orthorhombic MnSc3Ge3 in Pnma, No. 62 was studied in DFT-PBE, where its highest spin moment of any atom equals 2.640 μ_B.
Within MACE-MPA-0 (machine-learned potential), tetragonal PbZrBa2O6 in P4/mmm, No. 123 is found to have a volume per atom of 15.9 A^3/atom.